Formula  Case  Theory  Remark  Result
cleavage of the In–As bond by HF in water for the In(OH)₂(H₂O)-AsH₂ cluster model of InAs  no further explicit waters, etchant at 1 mol/L, a second alternative to the lowest path found, a path on which the metal first binds the new group  DLPNO-CCSD(T)/CBS//B3LYP-D4 plus ωB97M-V/SMD solvation  this method missed its lab check; the metal has fewer neighbors than in many solids, so may react far more easily than its film; the metal may hold too few waters; ωB97M-V's barriers on metals are below measured ones  overall free-energy barrier ΔG‡ (25 °C, largest climb from the reactants or any earlier minimum) 126.7 kJ/mol
B(OH)₂-OSi(OH)₃ + OH⁻ reaction in water (B–O cleavage, borosilicate glass cluster model)  1 additional explicit water molecule(s), etchant 1 mol/L, associative pathway  ωB97M-V/SMD//B3LYP-D4  this method missed its lab check; with so few waters the barrier may be far off  overall free-energy barrier ΔG‡ (25 °C, largest climb from the reactants or any earlier minimum) 47.7 kJ/mol; log₁₀(k_TST/s⁻¹) per bond (25 °C, [etchant] = 1 M) 4.4
the aqueous cleavage of the Ge-O bond of Ge(GeH3)3-OGeH3 (a cluster model of germanium's native oxide) by HF  3 further explicit waters, etchant at 1 mol/L, associative path  PBE0-D3(BJ)/SMD//B3LYP-D4  this method missed its lab check; rough, as its top isn't a saddle  overall free-energy barrier ΔG‡ (25 °C, largest climb from the reactants or any earlier minimum) 73.1 kJ/mol; log₁₀(k_TST/s⁻¹) per bond (25 °C, [etchant] = 1 M) 0.0
acidic Si–O hydrolysis (cluster: SiF₃-OSiH₃, model for: SiO₂, etchant: aq. H₃O⁺)  extra explicit waters: 4, etchant: 1 M, mechanism: associative  ωB97M-V/SMD//B3LYP-D4  this method missed its lab check; probably too high, as the hydronium must stay beside the bond  overall free-energy barrier ΔG‡ (25 °C, largest climb from the reactants or any earlier minimum) 55.8 kJ/mol; log₁₀(k_TST/s⁻¹) per bond (25 °C, [etchant] = 1 M) 3.0; log10 of the bimolecular Eyring rate constant per bond (L mol⁻¹ s⁻¹, 25 °C, dilute limit) 3.0
the aqueous cleavage of the Si-Si bond of SiH2(OH)-SiH3 (a cluster model of silicon) by acid hydrolysis with H3O⁺  3 further explicit waters, etchant at 1 mol/L, an alternative to the lowest path found, associative path  LC-ωPBE-D3(BJ)/SMD//B3LYP-D4  this method missed its lab check; probably too high, as the hydronium must stay beside the bond  overall free-energy barrier ΔG‡ (25 °C, largest climb from the reactants or any earlier minimum) 172.5 kJ/mol
HF-assisted peracetic acid oxidation of the Si–H bond in Si(SiH₃)₂(OH)-H in water (Si cluster model)  multi-step oxidation pathway, 3 extra explicit waters, 1 mol L⁻¹ pre-associated etchant  LC-ωPBE-D3(BJ)/SMD//B3LYP-D4  this method missed its lab check  overall free-energy barrier ΔG‡ (25 °C, largest climb from the reactants or any earlier minimum) 122.1 kJ/mol; log10 of the per-bond transition state theory rate in s⁻¹ at 25 °C with 1 M preformed etchant complex -8.6
the aqueous cleavage of the Si-O bond of SiF3-OSiH3 (a cluster model of SiO2) by H3PO4  4 further explicit waters, etchant at 1 mol/L, associative path  ωB97M-V/SMD//B3LYP-D4  this method missed its lab check  overall free-energy barrier ΔG‡ (25 °C, largest climb from the reactants or any earlier minimum) 38.5 kJ/mol; log₁₀(k_TST/s⁻¹) per bond (25 °C, [etchant] = 1 M) 6.0; log10 of the bimolecular Eyring rate constant per bond (L mol⁻¹ s⁻¹, 25 °C, dilute limit) 6.0
the aqueous cleavage of the Si-O bond of Si(OH)3-OH by F⁻  no further explicit waters, etchant at 1 mol/L, associative path  LC-ωPBE-D3(BJ)/SMD//B3LYP-D4  this method missed its lab check; with so few waters the barrier may be far off  overall free-energy barrier ΔG‡ (25 °C, largest climb from the reactants or any earlier minimum) 65.3 kJ/mol; log₁₀(k_TST/s⁻¹) per bond (25 °C, [etchant] = 1 M) 1.3
H₃PO₄-aided Si-O hydrolysis step in aqueous etching of Ti silicate (cluster model SiF₃-OTi(OH)₃)  3 added explicit waters, c(etchant) = 1 mol/L, associative path instead of the lowest path located  r2SCAN-D4/SMD//B3LYP-D4  this method missed its lab check; the metal has fewer neighbors than in many solids, so may react far more easily than its film; the metal may hold too few waters; forms with a further bridge, which can be much lower, were left out  overall free-energy barrier ΔG‡ (25 °C, largest climb from the reactants or any earlier minimum) 57.1 kJ/mol
cleavage of the Ga–P bond by H₃PO₄ in water for the Ga(OH)₂(H₂O)-PH₂ cluster model of GaP  1 further explicit water, [etchant] = 1 M, path with the metal binding the incoming group first  ωB97M-V/C-PCM//B3LYP-D4  this method missed its lab check; the metal has fewer neighbors than in many solids, so may react far more easily than its film; the metal may hold too few waters; ωB97M-V's barriers on metals are below measured ones  overall free-energy barrier ΔG‡ (25 °C, largest climb from the reactants or any earlier minimum) 59.6 kJ/mol; log₁₀(k_TST/s⁻¹) per bond (25 °C, [etchant] = 1 M) 2.3
cleavage of the Ge–Si bond by HF in water for the Ge(SiH₃)(OH)₂-SiH₃ cluster model of SiGe  2 extra explicit H2O, [etchant] = 1 M, direct, adduct-free alternative to the lowest pathway found  r2SCAN-D4/SMD//B3LYP-D4  this method missed its lab check; ωB97M-V's barriers for Ge and SiGe are far above those from measured etch rates  overall free-energy barrier ΔG‡ (25 °C, largest climb from the reactants or any earlier minimum) 150.3 kJ/mol
cleavage of the Ti–O bond by H₃PO₄ in water for the Ti(OH)₃-OTi(OH)₃ cluster model of TiO₂  no further explicit waters, etchant at 1 mol/L, an alternative to the lowest path found, a path on which the metal first binds the new group  r2SCAN-D4/SMD//B3LYP-D4  this method missed its lab check; the metal has fewer neighbors than in many solids, so may react far more easily than its film; the metal may hold too few waters; ωB97M-V's barriers on metals are below measured ones; forms with a further bridge, which can be much lower, were left out  overall free-energy barrier ΔG‡ (25 °C, largest climb from the reactants or any earlier minimum) 60.9 kJ/mol
reaction in which aqueous H₂O₂ oxidizes the silicon–silicon bond of the SiF₃-Si(SiH₃)₂GeH₃ cluster model for SiGe  reactants plus 3 explicit H2O, etchant conc. 1 M, multistep oxidative route  PBE0-D3(BJ)/SMD//B3LYP-D4  this method missed its lab check  overall free-energy barrier ΔG‡ (25 °C, largest climb from the reactants or any earlier minimum) 42.2 kJ/mol; log₁₀(k_TST/s⁻¹) per bond (25 °C, [etchant] = 1 M) 5.4
water attack on cluster-modeled GeO (Ge(OH)-OGeOH) with Ge-O bond rupture in aqueous solution  neat H₂O, associative path, 3 added explicit H₂O  ωB97M-V/SMD//B3LYP-D4  this method missed its lab check  overall free-energy barrier ΔG‡ (25 °C, largest climb from the reactants or any earlier minimum) 36.3 kJ/mol; base-10 logarithm of the per-bond Eyring rate (s⁻¹) in neat water at 25 °C 6.4
the aqueous cleavage of the Si-Si bond of SiH2(SiH3)-SiH3 (a cluster model of silicon) by water  1 further explicit water, in pure water, direct path with no adduct  LC-ωPBE-D3(BJ)/SMD//B3LYP-D4  this method missed its lab check  overall free-energy barrier ΔG‡ (25 °C, largest climb from the reactants or any earlier minimum) 172.7 kJ/mol; base-10 logarithm of the per-bond Eyring rate (s⁻¹) in neat water at 25 °C -17.5
aqueous-phase oxidation by H₂O₂ of the Si-H bond in silicon modeled as a SiH(SiH₃)₂-H cluster  concerted (one-step) oxidation with 1 M etchant and no further explicit water molecules  r2SCAN-D4/SMD//B3LYP-D4  this method missed its lab check; another saddle is lower in this method  overall free-energy barrier ΔG‡ (25 °C, largest climb from the reactants or any earlier minimum) 149.8 kJ/mol; log₁₀(k_TST/s⁻¹) per bond (25 °C, [etchant] = 1 M) -13.4
oxidation of the Ge–Si bond in GeH(SiH₃)₂-SiH₃ (a cluster model of SiGe) by aqueous H₂O₂ in the presence of NH₃  multi-step oxidation pathway, 3 extra explicit waters, 1 mol L⁻¹ pre-associated etchant  LC-ωPBE-D3(BJ)/SMD//B3LYP-D4  this method missed its lab check; ωB97M-V's barriers for Ge and SiGe are far above those from measured etch rates  overall free-energy barrier ΔG‡ (25 °C, largest climb from the reactants or any earlier minimum) 105.4 kJ/mol; log10 of the per-bond transition state theory rate in s⁻¹ at 25 °C with 1 M preformed etchant complex -5.7
NH₃-mediated Si–Ge bond hydrolysis in Si(GeH₃)₂(OH)–GeH₃ (SiGe cluster model) in water  3 added explicit waters, c(etchant) = 1 mol/L, associative path instead of the lowest path located  ωB97M-V/SMD//B3LYP-D4  this method missed its lab check; ωB97M-V's barriers for Ge and SiGe are far above those from measured etch rates  overall free-energy barrier ΔG‡ (25 °C, largest climb from the reactants or any earlier minimum) 57.8 kJ/mol
hydrolysis of the Ge-Ge bond in GeH₂(GeH₃)-GeH₃ (a cluster model of germanium) in aqueous solution  microsolvated with 1 extra H2O, in neat H2O, adduct-free direct route  r2SCAN-D4/SMD//B3LYP-D4  this method missed its lab check; a lower path may exist; ωB97M-V's barriers for Ge and SiGe are far above those from measured etch rates  overall free-energy barrier ΔG‡ (25 °C, largest climb from the reactants or any earlier minimum) 183.2 kJ/mol; base-10 logarithm of the per-bond Eyring rate (s⁻¹) in neat water at 25 °C -19.3
cleavage of the Sn–O bond by HCl in water for the SnF₃-OSn(OH)₃ cluster model of SnO₂  3 extra explicit H2O, [preassociated etchant] = 1 M, via initial coordination of the entering group to the metal  LC-ωPBE-D3(BJ)/SMD//B3LYP-D4  this method missed its lab check; the metal has fewer neighbors than in many solids, so may react far more easily than its film; the metal may hold too few waters; ωB97M-V's barriers on metals are below measured ones; forms with a further bridge, which can be much lower, were left out  overall free-energy barrier ΔG‡ (25 °C, largest climb from the reactants or any earlier minimum) 68.6 kJ/mol; log10 of the per-bond transition state theory rate in s⁻¹ at 25 °C with 1 M preformed etchant complex 0.8
the aqueous cleavage of the In-O bond of In(OH)F(H2O)-OIn(OH)2(H2O) (a cluster model of In2O3) by water  3 further explicit waters, in pure water, hydrolysis  PBE0-D3(BJ)/SMD//B3LYP-D4  this method missed its lab check; the metal has fewer neighbors than in many solids, so may react far more easily than its film; the metal may hold too few waters; ωB97M-V's barriers on metals are below measured ones; forms with a further bridge, which can be much lower, were left out  overall free-energy barrier ΔG‡ (25 °C, largest climb from the reactants or any earlier minimum) 29.4 kJ/mol; base-10 logarithm of the per-bond Eyring rate (s⁻¹) in neat water at 25 °C 7.7
the aqueous cleavage of the Si-O bond of Si(OH)2F-OSi(OH)3 (a cluster model of SiO2) by H3PO4  3 further explicit waters, etchant at 1 mol/L, associative path  PBE0-D3(BJ)/SMD//B3LYP-D4  this method missed its lab check  overall free-energy barrier ΔG‡ (25 °C, largest climb from the reactants or any earlier minimum) 58.7 kJ/mol; log₁₀(k_TST/s⁻¹) per bond (25 °C, [etchant] = 1 M) 2.5
water-induced Si–O bond rupture in a low-κ organosilicate modeled as a Si(CH₃)(OH)₂-OSiH₃ cluster in aqueous solution  neat H₂O, associative path, 2 added explicit H₂O  DLPNO-CCSD(T)/CBS//B3LYP-D4 plus ωB97M-V/SMD solvation  this method missed its lab check  overall free-energy barrier ΔG‡ (25 °C, largest climb from the reactants or any earlier minimum) 128.1 kJ/mol; base-10 logarithm of the per-bond Eyring rate (s⁻¹) in neat water at 25 °C -9.6
aqueous-phase reaction of HF, aided by H₃O⁺, with the silicon nitride model compound Si(NHSiH₃)(OH)₂-NHSiH₃ to break the Si–N bond  3 more waters included explicitly, 1 mol dm⁻³ etchant with its components already associated, proceeds associatively, not by the lowest path found  ωB97M-V/SMD//B3LYP-D4  this method missed its lab check; rough, as a constrained structure stands in for a saddle; ωB97M-V's Si-N barriers are far below those from measured etch rates  overall free-energy barrier ΔG‡ (25 °C, largest climb from the reactants or any earlier minimum) 32.5 kJ/mol
aqueous Si-N acid hydrolysis of Si(NH₂)₂(OH)-NHSiH₃ (SiN cluster model) with H₃O⁺  extra explicit waters: 6, etchant: 1 M, mechanism: associative  ωB97M-V/SMD//B3LYP-D4  this method missed its lab check; probably overstates the barrier, as another protonated group would leave first; ωB97M-V's Si-N barriers are far below those from measured etch rates  overall free-energy barrier ΔG‡ (25 °C, largest climb from the reactants or any earlier minimum) 69.8 kJ/mol; log₁₀(k_TST/s⁻¹) per bond (25 °C, [etchant] = 1 M) 0.6
aqueous oxidation of the Ge-Ge bond of Ge(OGeH3)3-GeH3 (a cluster model of germanium under its native oxide) by H2O2  reactants plus 3 explicit H2O, etchant conc. 1 M, multistep oxidative route  ωB97M-V/SMD//B3LYP-D4  this method missed its lab check; ωB97M-V's barriers for Ge and SiGe are far above those from measured etch rates  overall free-energy barrier ΔG‡ (25 °C, largest climb from the reactants or any earlier minimum) 121.9 kJ/mol; log₁₀(k_TST/s⁻¹) per bond (25 °C, [etchant] = 1 M) -8.6; log10 of the bimolecular Eyring rate constant per bond (L mol⁻¹ s⁻¹, 25 °C, dilute limit) -8.6
the aqueous cleavage of the Al-As bond of AlCl2(H2O)-AsH2 (a cluster model of AlAs) by HBr  3 further explicit waters, etchant at 1 mol/L, its parts already together, an alternative to the lowest path found, a path on which the metal first binds the new group  r2SCAN-D4/SMD//B3LYP-D4  this method missed its lab check; the metal has fewer neighbors than in many solids, so may react far more easily than its film; the metal may hold too few waters; ωB97M-V's barriers on metals are below measured ones  overall free-energy barrier ΔG‡ (25 °C, largest climb from the reactants or any earlier minimum) 50.3 kJ/mol
the aqueous cleavage of the Si-N bond of SiF3-N(SiH3)2 (a cluster model of silicon nitride) by NH2O⁻  3 further explicit waters, etchant at 1 mol/L, associative path  PBE0-D3(BJ)/SMD//B3LYP-D4  this method missed its lab check; ωB97M-V's Si-N barriers are far below those from measured etch rates  overall free-energy barrier ΔG‡ (25 °C, largest climb from the reactants or any earlier minimum) 50.4 kJ/mol; log₁₀(k_TST/s⁻¹) per bond (25 °C, [etchant] = 1 M) 4.0
breaking of the Ge-Si bond in a cluster model of SiGe, GeH₂(SiH₃)-SiH₃, on reaction with F⁻ in the aqueous phase  no further explicit solvent waters, etchant at 1 M, direct pathway, no adduct  LC-ωPBE-D3(BJ)/SMD//B3LYP-D4  this method missed its lab check; rough, as its top isn't a saddle; with so few waters the barrier may be far off; ωB97M-V's barriers for Ge and SiGe are far above those from measured etch rates  overall free-energy barrier ΔG‡ (25 °C, largest climb from the reactants or any earlier minimum) 120.0 kJ/mol; log₁₀(k_TST/s⁻¹) per bond (25 °C, [etchant] = 1 M) -8.2
Si-Si bond cleavage in SiH₂F-SiH₃ (a cluster model of silicon) by NH₂O⁻ in aqueous solution  extra explicit waters: 3, etchant: 1 M, mechanism: associative  ωB97M-V/C-PCM//B3LYP-D4  this method missed its lab check; rough, as its top isn't a saddle  Gibbs free energy of activation ΔG‡ at 25 °C for the greatest climb from the reactants or any previously reached minimum (whether or not on the path) 78.0 kJ/mol; log₁₀(k_TST/s⁻¹) per bond (25 °C, [etchant] = 1 M) -0.9
the aqueous cleavage of the Si-N bond of Si(NH2)3-NH2 (a cluster model of silicon nitride) by H3PO4 with H3O⁺  3 further explicit waters, etchant at 1 mol/L, its parts already together, an alternative to the lowest path found, associative path  ωB97M-V/SMD//B3LYP-D4  this method missed its lab check; ωB97M-V's Si-N barriers are far below those from measured etch rates  overall free-energy barrier ΔG‡ (25 °C, largest climb from the reactants or any earlier minimum) 71.9 kJ/mol
breaking of the Si-O bond in a cluster model of SiO₂, SiF₃-OSiH₃, on reaction with HF₂⁻ in the aqueous phase  1 additional explicit water molecule(s), etchant 1 mol/L, associative pathway  PBE0-D3(BJ)/SMD//B3LYP-D4  this method missed its lab check; with so few waters the barrier may be far off  overall free-energy barrier ΔG‡ (25 °C, largest climb from the reactants or any earlier minimum) 32.6 kJ/mol; log₁₀(k_TST/s⁻¹) per bond (25 °C, [etchant] = 1 M) 7.1